DFT results

We ran PBE on CuAu-ordered GaInSb2 in P-4m2 and found that its lowest zone-centre optic mode frequency (negative when imaginary) is 44.09 1/cm.
We ran PET-OMAD-S (machine-learned potential) on SiGe in Imm2 and found that its lowest zone-centre optic mode frequency (negative when imaginary) is 93.93 1/cm.
When Fe6NiPt in P4/mmm is calculated with MACE-MPA-0 (machine-learned potential), the lowest zone-centre optic mode frequency (negative when imaginary) is 108.8 1/cm.
We ran PET-OMat-S (machine-learned potential) on Ag3Ni3Sn2 in Pmm2 and found that its lowest zone-centre optic mode frequency (negative when imaginary) is 42.19 1/cm.
When Cs2I3Rb in I4/mmm (+1.5% uniaxial strain along [001]) is calculated with MACE-MPA-0+D3(BJ) (machine-learned potential), the lowest zone-centre optic mode frequency (negative when imaginary) is 15.72 1/cm.
We ran PW91 on WSO6 in P4mm and found that its lowest zone-centre optic mode frequency (negative when imaginary) is -188.9 1/cm.
When Hg2SSe in P-4m2 (+1% biaxial strain in the (001) plane) is calculated with MACE-MPA-0 (machine-learned potential), the lowest zone-centre optic mode frequency (negative when imaginary) is 18.72 1/cm.
When GaN (wurtzite, P63mc) is measured, the electronic permittivity is 5.35 (high-frequency). We ran PBE on GaN in P63/mmc (started as NiAs type) and found that its lowest zone-centre optic mode frequency (negative when imaginary) is -42.92 1/cm and its direction-averaged optical dielectric constant is 9.353.
When GeHf2O6 in C2 is calculated with PBE, the lowest zone-centre optic mode frequency (negative when imaginary) is 66.88 1/cm.
We ran MACE-MPA-0 (machine-learned potential) on WAs2 (tungsten diarsenide) in P63/mmc and found that its lowest zone-centre optic mode frequency (negative when imaginary) is 23.17 1/cm.
We ran PBEsol+D3(BJ) on Cd2SeTe in P-4m2 (-1.5% biaxial strain in the (001) plane) and found that its lowest zone-centre optic mode frequency (negative when imaginary) is 25.36 1/cm.
We ran Stillinger-Weber (force field) on Hg2ZnS2Se in P3m1 (-3% uniaxial strain along [1-100]) and found that its lowest zone-centre optic mode frequency (negative when imaginary) is 44.79 1/cm.
When GeO4Sn in Cmmm (+0.75% shear strain between [010] and [001]) is calculated with rigid-ion Morse (force field), the lowest zone-centre optic mode frequency (negative when imaginary) is 165.9 1/cm.
When HfSi6TaTi in P2 is calculated with MACE-MPA-0 (machine-learned potential), the lowest zone-centre optic mode frequency (negative when imaginary) is 110.6 1/cm.
When rock-salt ScN in Fm-3m (+4.5% biaxial strain in the (001) plane) is calculated with SevenNet-0 (machine-learned potential), the lowest zone-centre optic mode frequency (negative when imaginary) is 150.9 1/cm.
We ran PET-OMAD-S (machine-learned potential) on Mo2Si6W in C222 (-1.5% uniaxial strain along [010]) and found that its lowest zone-centre optic mode frequency (negative when imaginary) is 162.0 1/cm.